DFT results

At the DFT-HSE06 level, Cd3S2Te (space group I-4m2, no. 119) shows a theoretical E_gap of 1.44 eV.